Simulation summary

Q: What does rev-vdW-DF2//r2SCAN+rVV10 give for CH4 on α-cristobalite SiO2(101) with 4.9 single silanols per nm² (coverage 0.61 per nm², intact) (remark: the same calculation in r2SCAN+rVV10 missed its lab check)?
A: The E_slab+ads − E_slab − E_ads,free is -0.13 eV.

Task: estimate the RPBE//rev-vdW-DF2 result for AlFI2 on Al/Rh-terminated RhAl(110) (remark: the same calculation in rev-vdW-DF2 missed its lab check; a bond is so stretched that an adsorbate may be little more than its pieces; some starts fell apart, so it may be short-lived).
Answer: chemisorption or physisorption energy (negative if bound) -1.86 eV and E_f (vs. Al(s), HF(g), HI(g), H2(g)) -4.82 eV

Q: What does rev-vdW-DF2//r2SCAN+rVV10 give for RuO4 on an initially clean, non-crystalline InGaZnO4 surface (coverage 0.86 per nm², intact) (remark: not checked against measurements; one small patch, and a learned potential made the glass)?
A: The E_slab+ads − E_slab − E_ads,free is -0.79 eV.

Task: estimate the ωB97M-V//r2SCAN+rVV10 result for Hf(NMe2)4 adsorbed on Ge(100)-(2×1), with one H on each dimer atom (coverage 0.78 per nm², intact) (remark: not checked against measurements).
Answer: E_slab+ads − E_slab − E_ads,free -0.81 eV

Task: estimate the rev-vdW-DF2//r2SCAN+rVV10 result for WOCl4 adsorbate on a fluorinated α-Al2O3(0001) slab, 15.3 bridging F atoms/nm² (coverage 0.73 per nm², intact) (remark: not checked against measurements).
Answer: E_slab+ads − E_slab − E_ads,free -0.39 eV

Task: estimate the rev-vdW-DF2//r2SCAN+rVV10 result for O2 adsorbed on bare monoclinic HfO2(-111) (coverage 0.76 per nm², intact) (remark: not checked against measurements).
Answer: E_slab+ads − E_slab − E_ads,free -0.21 eV

Q: What does RPBE give for adsorbed NO on clean NiAl(110) (coverage 1.08 per nm², intact) (remark: the same calculation in r2SCAN+rVV10 missed its lab check)?
A: The E_slab+ads − E_slab − E_ads,free is -1.20 eV.

Task: estimate the r2SCAN+rVV10 result for Me2AlCl on bare In0.5Ga0.5As(110) (coverage 0.69 per nm², intact) (remark: this method missed its lab check; the alloy is an ordered stand-in; counts from the monomer, though the vapour can be largely dimers).
Answer: E_slab+ads − E_slab − E_ads,free -1.68 eV

Q: What does ωB97M-V//r2SCAN+rVV10 give for octafluorocyclobutane adsorbed on hydroxylated hexagonal La2O3(0001), with 10.0 OH per nm² (coverage 0.83 per nm², intact) (remark: not checked against measurements; one of several forms of this termination; the surface is metastable, as it has a lower form; a bond of the surface opens)?
A: The E_slab+ads − E_slab − E_ads,free is -0.50 eV.

Task: estimate the r2SCAN+rVV10 result for MoF6 adsorbed on Co(0001), with a full layer of H in fcc hollows (coverage 1.19 per nm², intact) (remark: not checked against measurements).
Answer: E_slab+ads − E_slab − E_ads,free -0.63 eV

Task: estimate the optB88-vdW//rev-vdW-DF2 result for NO adsorbed on Mo(111) (remark: the same calculation in rev-vdW-DF2 missed its lab check).
Answer: chemisorption or physisorption energy (negative if bound) -3.48 eV and ΔE_f (vs. NH3(g), H2O(g), H2(g)) 0.62 eV

Task: estimate the RPBE-D3//r2SCAN+rVV10 result for MeOH adsorbed on hydroxylated bixbyite In2O3(111), with 3.4 bridging OH per nm² (coverage 0.56 per nm², intact) (remark: not checked against measurements).
Answer: E_slab+ads − E_slab − E_ads,free -0.90 eV

Task: estimate the r2SCAN+rVV10 result for AsH3/C54-TiSi2(001), clean surface (coverage 0.64 per nm², intact) (remark: not checked against measurements; the thin slab distorts; the surface is metastable, as it has a lower form; at best metastable, as a reacted form is lower in r2SCAN+rVV10).
Answer: E_slab+ads − E_slab − E_ads,free -0.96 eV

Task: estimate the RPBE//rev-vdW-DF2 result for cyclo[CH(SiCl3)CHCHCHCH] adsorbed on Si-terminated MnP-type RhSi(011) (axes b < a < c) (remark: the same calculation in rev-vdW-DF2 missed its lab check).
Answer: chemisorption or physisorption energy (negative if bound) -0.47 eV and reaction energy of formation from gaseous HCl, SiH4, CH4 and H2 4.04 eV

Q: What does rev-vdW-DF2 give for Mo(C6H6)2 on a (2×1)-O overlayer at threefold hollows on W(110), θ_O = 1/2 ML (coverage 0.88 per nm², intact) (remark: not checked against measurements)?
A: The E_slab+ads − E_slab − E_ads,free is -1.13 eV.

Task: estimate the rev-vdW-DF2//r2SCAN+rVV10 result for HCl on AlN(10-10) capped by one F per surface Al and one H per surface N (coverage 1.08 per nm², intact) (remark: not checked against measurements).
Answer: E_slab+ads − E_slab − E_ads,free -0.37 eV